{"formula": "Ni(CO)4 adsorbed on Ni/Si-terminated NiSi(111) precovered with 6.9 CO per nm²", "case": "1.16 nm² cell", "xc": "rev-vdW-DF2", "remark": "this method missed its lab check on clean surfaces; the surface itself rearranges", "binding energy to the surface (negative if bound) [eV]": -0.43}
{"formula": "AsH3 adsorbed on bare Al(111)", "case": "coverage 0.91 per nm², intact", "xc": "vdW-DF2", "remark": "the same calculation in r2SCAN+rVV10 missed its lab check", "ΔE_ads (negative means binding) [eV]": -0.18}
{"formula": "NH3 adsorbed on Ru(0001) precovered with 6.9 Cl per nm²", "case": "1.02 nm² cell", "xc": "optB88-vdW//rev-vdW-DF2", "remark": "the same calculation in rev-vdW-DF2 missed its lab check on clean surfaces", "binding energy to the surface (negative if bound) [eV]": -1.19, "change in adsorbate binding energy from the clean surface (positive = weakened, negative = strengthened) [eV]": -0.02}
{"formula": "Al(N(CH3)2)3 adsorbed on Al-terminated RuAl(100) precovered with 14.9 Al per nm²", "case": "supercell area of 1.61 nm²", "xc": "r²SCAN+rVV10//rev-vdW-DF2", "remark": "the same calculation in rev-vdW-DF2 missed its lab check on clean surfaces; the surface itself rearranges; the layer is metastable", "binding energy to the surface (negative if bound) [eV]": -2.59, "change in adsorbate binding energy from the clean surface (positive = weakened, negative = strengthened) [eV]": 0.53}
{"formula": "HCOOH/Mo(110) with 2.3 acac nm⁻² preadsorbed", "case": "1.75 nm² cell, acac: acetylacetonate", "xc": "optB88-vdW//rev-vdW-DF2", "remark": "the same calculation in rev-vdW-DF2 missed its lab check on clean surfaces; the layer has a lower arrangement that the search missed", "binding energy to the surface (negative if bound) [eV]": -1.24}
{"formula": "CF2 on GaN(10-10) with NH2 on all top Ga sites and H on all top N sites, one per site", "case": "adsorbed as the whole molecule, 1.01 per square nanometre", "xc": "RPBE-D3//r²SCAN+rVV10", "remark": "not checked against measurements; at best metastable, as a reacted form is lower in r2SCAN+rVV10", "ΔE_ads (negative means binding) [eV]": -0.91}
{"formula": "CH4 on the clean (11-20) surface of 4H-polytype SiC", "case": "adsorbed as the whole molecule, 0.93 per square nanometre", "xc": "HSE06-D3//r²SCAN+rVV10", "remark": "the same calculation in r2SCAN+rVV10 missed its lab check", "ΔE_ads (negative means binding) [eV]": -0.27}
{"formula": "Cl adatom on Si-terminated IrSi(011) (b < a < c setting) with 8.9 Cl nm⁻² preadsorbed", "case": "supercell area of 1.57 nm²", "xc": "optB88-vdW//rev-vdW-DF2", "remark": "the same calculation in rev-vdW-DF2 missed its lab check on clean surfaces", "binding energy to the surface (negative if bound) [eV]": -2.62, "change in adsorbate binding energy from the clean surface (positive = weakened, negative = strengthened) [eV]": 0.99}
{"formula": "CH3 adsorbed on Si-terminated PtSi(011) (axes b < a < c) precovered with 4.4 PF3 per nm²", "case": "1.58 nm² cell", "xc": "optB88-vdW//rev-vdW-DF2", "remark": "the same calculation in rev-vdW-DF2 missed its lab check on clean surfaces; the layer rearranges into a lower form than its reference; an adsorbed state may be short-lived; the search may have missed a lower arrangement of the layer", "binding energy to the surface (negative if bound) [eV]": -2.83, "change in adsorbate binding energy from the clean surface (positive = weakened, negative = strengthened) [eV]": 0.16}
{"formula": "Co(acac)3 adsorbed on Co/Si-terminated CoSi(100) precovered with 1.3 acac per nm²", "case": "1.56 nm² cell, acac: acetylacetonate", "xc": "RPBE//rev-vdW-DF2", "remark": "the same calculation in rev-vdW-DF2 missed its lab check on clean surfaces", "binding energy to the surface (negative if bound) [eV]": 0.41}
{"formula": "NO on clean Ta-terminated θ-TaN(0001)", "case": "adsorbed as the whole molecule, 1.12 per square nanometre", "xc": "RPBE", "remark": "the same calculation in r2SCAN+rVV10 missed its lab check; the surface is metastable, as it has a lower form; at best metastable, as a reacted form is lower in r2SCAN+rVV10", "ΔE_ads (negative means binding) [eV]": -3.90}
{"formula": "HSiMe3 adsorbed on clean Cu(100)", "case": "adsorbed as the whole molecule, 0.99 per square nanometre", "xc": "r²SCAN+rVV10", "remark": "this method missed its lab check", "ΔE_ads (negative means binding) [eV]": -0.76}
{"formula": "Ti(NMe2)4 adsorbed on fluorinated bixbyite Y2O3(111), with 3.1 bridging F per nm²", "case": "adsorbed as the whole molecule, 0.52 per square nanometre", "xc": "r²SCAN+rVV10", "remark": "not checked against measurements", "ΔE_ads (negative means binding) [eV]": -2.06}
{"formula": "SiMe2(NMe2)2 adsorbed on bare GaAs(110)", "case": "adsorbed as the whole molecule, 0.74 per square nanometre", "xc": "HSE06-D3//r²SCAN+rVV10", "remark": "the same calculation in r2SCAN+rVV10 missed its lab check", "ΔE_ads (negative means binding) [eV]": -1.27}
{"formula": "atomic I on Cl-precovered Rh(111) (6.0 Cl/nm²)", "case": "supercell area of 1.01 nm²", "xc": "rev-vdW-DF2", "remark": "this method missed its lab check on clean surfaces", "binding energy to the surface (negative if bound) [eV]": -2.79, "change in adsorbate binding energy from the clean surface (positive = weakened, negative = strengthened) [eV]": 0.61}
{"formula": "SiMe3Cl adsorbed on bare anatase TiO2(001)", "case": "adsorbed as the whole molecule, 0.78 per square nanometre", "xc": "HSE06-D3//r²SCAN+rVV10", "remark": "not checked against measurements; the real surface's reconstruction is left out; the surface is metastable, as it has a lower form; at best metastable, as a reacted form is lower in r2SCAN+rVV10", "ΔE_ads (negative means binding) [eV]": -0.88}
{"formula": "CH4 adsorbed on α-cristobalite SiO2(101) with 4.9 Si-H per nm²", "case": "coverage 0.61 per nm², intact", "xc": "rev-vdW-DF2//r²SCAN+rVV10", "remark": "not checked against measurements", "ΔE_ads (negative means binding) [eV]": -0.12}
{"formula": "1,3-cyclohexadiene adsorbed on Ir(100)", "case": "chd: 1,3-cyclohexadiene", "xc": "optB88-vdW//rev-vdW-DF2", "remark": "the same calculation in rev-vdW-DF2 missed its lab check", "binding energy to the surface (negative if bound) [eV]": -2.84, "formation energy ΔE_f with respect to gaseous CH4 and H2 [eV]": 3.66}
{"formula": "NbF5 adsorbed on Si-terminated NbSi2(10-12) precovered with 5.2 I per nm²", "case": "1.53 nm² cell", "xc": "optB88-vdW//rev-vdW-DF2", "remark": "the same calculation in rev-vdW-DF2 missed its lab check on clean surfaces", "binding energy to the surface (negative if bound) [eV]": -0.72}
{"formula": "SiH3(NiPr2) adsorbed on bare Cu2O(111)", "case": "coverage 0.81 per nm², intact", "xc": "r²SCAN+rVV10", "remark": "not checked against measurements; at best metastable, as a reacted form is lower in r2SCAN+rVV10", "ΔE_ads (negative means binding) [eV]": -1.40}
{"formula": "SiH4 on Si-terminated tetragonal WSi2(112) with 6.4 preadsorbed Br atoms per nm²", "case": "supercell area of 1.24 nm²", "xc": "rev-vdW-DF2", "remark": "this method missed its lab check on clean surfaces; the surface itself rearranges; the layer has a lower arrangement that the search missed", "binding energy to the surface (negative if bound) [eV]": -0.21, "change in adsorbate binding energy from the clean surface (positive = weakened, negative = strengthened) [eV]": 0.02}
{"formula": "WCl5 adsorbate on a clean bixbyite In2O3(111) slab", "case": "adsorbed as the whole molecule, 0.56 per square nanometre", "xc": "HSE06-D3//r²SCAN+rVV10", "remark": "not checked against measurements; the gap nearly closes, so it's sensitive to the cell and method; at best metastable, as a reacted form is lower in r2SCAN+rVV10", "ΔE_ads (negative means binding) [eV]": -3.52}
{"formula": "adsorbed SiH3CH3 on Si-terminated Mo5Si3(110)", "xc": "optB88-vdW//rev-vdW-DF2", "remark": "the same calculation in rev-vdW-DF2 missed its lab check; some starts fell apart, so it may be short-lived", "binding energy to the surface (negative if bound) [eV]": -1.15, "formation energy (gas-phase references: CH4, SiH4, H2) [eV]": -0.90}
{"formula": "HNMe2 adsorbed on fluorinated α-Al2O3(1-102), with 8.2 terminal F and 8.2 bridging F per nm²", "case": "adsorbed as the whole molecule, 0.82 per square nanometre", "xc": "ωB97M-V//r²SCAN+rVV10", "remark": "not checked against measurements; the surface is metastable, as it has a lower form; a bond of the surface opens", "ΔE_ads (negative means binding) [eV]": -2.28}
{"formula": "TiCpCl3 adsorbed on Si-terminated C54-TiSi2(111) precovered with 3.7 N(CH3)2 per nm²", "case": "supercell area of 1.36 nm²", "xc": "r²SCAN+rVV10//rev-vdW-DF2", "remark": "the same calculation in rev-vdW-DF2 missed its lab check on clean surfaces", "binding energy to the surface (negative if bound) [eV]": -0.70, "change in adsorbate binding energy from the clean surface (positive = weakened, negative = strengthened) [eV]": -0.11}
{"formula": "Sc(N(CH3)2)3 adsorbed on Al/Sc-terminated Al3Sc(111) precovered with 3.4 CH3CH(CH2)CH3 per nm²", "case": "supercell area of 2.03 nm²", "xc": "r²SCAN+rVV10//rev-vdW-DF2", "remark": "the same calculation in rev-vdW-DF2 missed its lab check on clean surfaces", "binding energy to the surface (negative if bound) [eV]": -0.87}
{"formula": "Ti(N(CH3)2)2Cl2 adsorbed on Al-terminated γ-TiAl(110) precovered with 7.3 CH3 per nm²", "case": "supercell area of 1.37 nm²", "xc": "r²SCAN+rVV10//rev-vdW-DF2", "remark": "the same calculation in rev-vdW-DF2 missed its lab check on clean surfaces; the surface itself rearranges; the layer rearranges into a lower form than its reference; an adsorbed state may be short-lived; the slab's lower magnetic state isn't used", "binding energy to the surface (negative if bound) [eV]": -0.52}
{"formula": "Co(iPr-amd)2 adsorbed on Si-terminated CoSi2(111) precovered with 4.0 I per nm²", "case": "1.49 nm² cell, iPr-amd: N,N'-diisopropylacetamidinate", "xc": "rev-vdW-DF2", "remark": "this method missed its lab check on clean surfaces", "binding energy to the surface (negative if bound) [eV]": -1.57}
{"formula": "H2 adsorbed on silicon-terminated Mo3Si(110) after deposition of 14.8 at./nm² of silicon", "case": "supercell area of 1.35 nm²", "xc": "r²SCAN+rVV10//rev-vdW-DF2", "remark": "the same calculation in rev-vdW-DF2 missed its lab check on clean surfaces; the layer has a lower arrangement that the search missed", "binding energy to the surface (negative if bound) [eV]": -0.06}
{"formula": "adsorbed CH3CHCHC(CH3)O on Al-terminated NiAl(100)", "xc": "rev-vdW-DF2", "remark": "this method missed its lab check", "binding energy to the surface (negative if bound) [eV]": -3.36, "formation energy (gas-phase references: CH4, H2O, H2) [eV]": 2.04}
{"formula": "CH3CHCHC(CH3)O adsorbed on Al/Cu-terminated η2-CuAl(001) (axes b < c < a)", "xc": "rev-vdW-DF2", "remark": "this method missed its lab check", "binding energy to the surface (negative if bound) [eV]": -2.83, "formation energy (gas-phase references: CH4, H2O, H2) [eV]": 2.57}
{"formula": "ZrCl4 on Ge(110) terminated by one H atom per surface Ge atom", "case": "adsorbed as the whole molecule, 0.74 per square nanometre", "xc": "HSE06-D3//r²SCAN+rVV10", "remark": "not checked against measurements", "ΔE_ads (negative means binding) [eV]": -0.58}